Computed values

1. Mg6NiCu5 in Immm: r²SCAN lightness in the CIE L*a*b* color space 90, a* value -4, colour coordinate b* 0.00, chroma in the CIE L*a*b* colour space 4
2. tetragonal ordered Ta0.875Nb0.125 in I4/mmm: r²SCAN lightness in the CIE L*a*b* color space 69, a* value 11, colour coordinate b* -4, chroma in the CIE L*a*b* colour space 12
3. monoclinic Mo5V4 in C2/m: r²SCAN lightness in the CIE L*a*b* color space 82, a* value -1, colour coordinate b* 2, chroma in the CIE L*a*b* colour space 2
4. tetragonal ThGeTe in I4/mmm: r2SCAN+rVV10 lightness in the CIE L*a*b* color space 69, a* value -2, colour coordinate b* -9, chroma in the CIE L*a*b* colour space 9
5. monoclinic Sc6AsP2S3 in C2/m: r²SCAN lightness in the CIE L*a*b* color space 58, a* value -2, colour coordinate b* -7, chroma in the CIE L*a*b* colour space 8
6. orthorhombic GaY3Si in Cmmm: r²SCAN lightness in the CIE L*a*b* color space 77, a* value -1, colour coordinate b* 14, chroma in the CIE L*a*b* colour space 14
7. monoclinic SnAg2 in C2/m: r²SCAN lightness in the CIE L*a*b* color space 88, a* value 1, colour coordinate b* 1, chroma in the CIE L*a*b* colour space 1
8. cubic Nb3TiBa4O12 in Im-3m: r2SCAN+U lightness in the CIE L*a*b* color space 19, a* value 19, colour coordinate b* -27, chroma in the CIE L*a*b* colour space 33
9. orthorhombic Cu6ZrY in Pmm2: r²SCAN lightness in the CIE L*a*b* color space 77, a* value 4, colour coordinate b* 4, chroma in the CIE L*a*b* colour space 6
10. monoclinic BiSnGa2 in P21/m: r2SCAN+rVV10 lightness in the CIE L*a*b* color space 94, a* value 0.00, colour coordinate b* 4, chroma in the CIE L*a*b* colour space 4
11. orthorhombic Re2U: r²SCAN lightness in the CIE L*a*b* color space 84, a* value 0.00, colour coordinate b* 2, chroma in the CIE L*a*b* colour space 2
12. hexagonal CoHf6Ge2 in P-62m: r²SCAN lightness in the CIE L*a*b* color space 77, a* value 2, colour coordinate b* 2, chroma in the CIE L*a*b* colour space 3
13. tetragonal Al4GaZn4 in I4/mmm: r²SCAN lightness in the CIE L*a*b* color space 93, a* value -2, colour coordinate b* -3, chroma in the CIE L*a*b* colour space 3
14. tetragonal AuPdZr in I4mm: r²SCAN lightness in the CIE L*a*b* color space 74, a* value -4, colour coordinate b* 4, chroma in the CIE L*a*b* colour space 6
15. AuZr2O2 in I4/mmm: r²SCAN lightness in the CIE L*a*b* color space 71, a* value -1, colour coordinate b* 28, chroma in the CIE L*a*b* colour space 28
16. Hf2Al in P63/mmc: r²SCAN lightness in the CIE L*a*b* color space 75, a* value -1, colour coordinate b* -2, chroma in the CIE L*a*b* colour space 3
17. hexagonal ordered Hf0.75Zr0.25N in P63/mmc: r²SCAN lightness in the CIE L*a*b* color space 88, a* value 0.00, colour coordinate b* 6, chroma in the CIE L*a*b* colour space 6
18. trigonal Ga2Pt2MgSr in P-3m1: r²SCAN lightness in the CIE L*a*b* color space 84, a* value -10, colour coordinate b* 17, chroma in the CIE L*a*b* colour space 20
19. NiAs-type CrTe: r²SCAN lightness in the CIE L*a*b* color space 52, a* value 5, colour coordinate b* -3, chroma in the CIE L*a*b* colour space 5
20. Sc6Au5Ga in Cmmm: r²SCAN lightness in the CIE L*a*b* color space 68, a* value 7, colour coordinate b* 3, chroma in the CIE L*a*b* colour space 7
21. orthorhombic GaPdY in Pnma: r²SCAN lightness in the CIE L*a*b* color space 77, a* value 5, colour coordinate b* 12, chroma in the CIE L*a*b* colour space 13
22. orthorhombic GaAu3Ag4 in Immm: r²SCAN lightness in the CIE L*a*b* color space 94, a* value -5, colour coordinate b* 16, chroma in the CIE L*a*b* colour space 17
23. hexagonal V3RbF9 in P6/mmm: r2SCAN+U lightness in the CIE L*a*b* color space 20, a* value -1, colour coordinate b* -5, chroma in the CIE L*a*b* colour space 5
24. orthorhombic GaZn2Zr2 in Cmmm: r²SCAN lightness in the CIE L*a*b* color space 75, a* value 3, colour coordinate b* 0.00, chroma in the CIE L*a*b* colour space 3
25. rhombohedral Au15Pd2Sr2 in R-3m: r²SCAN lightness in the CIE L*a*b* color space 81, a* value 1, colour coordinate b* 9, chroma in the CIE L*a*b* colour space 9
26. Ta2PdSe2S4 in C2/m: r2SCAN+rVV10 lightness in the CIE L*a*b* color space 65, a* value -2, colour coordinate b* 0.00, chroma in the CIE L*a*b* colour space 2
27. Y4GaN3 in P63/mmc: r²SCAN lightness in the CIE L*a*b* color space 61, a* value 7, colour coordinate b* 3, chroma in the CIE L*a*b* colour space 7
28. orthorhombic Sn3AuLa2 in Fmmm: r²SCAN lightness in the CIE L*a*b* color space 75, a* value 4, colour coordinate b* 1, chroma in the CIE L*a*b* colour space 4
29. ZrMoB3 in Cmcm: r²SCAN lightness in the CIE L*a*b* color space 79, a* value 2, colour coordinate b* 5, chroma in the CIE L*a*b* colour space 6
30. monoclinic Ga3Pd2Ca4 in C2/m: r²SCAN lightness in the CIE L*a*b* color space 84, a* value -2, colour coordinate b* 10, chroma in the CIE L*a*b* colour space 10
31. monoclinic Ti6C2ON3 in C2/m: r²SCAN lightness in the CIE L*a*b* color space 73, a* value 12, colour coordinate b* 31, chroma in the CIE L*a*b* colour space 33
32. orthorhombic CrTaB2 in Amm2: r²SCAN lightness in the CIE L*a*b* color space 75, a* value 0.00, colour coordinate b* 4, chroma in the CIE L*a*b* colour space 4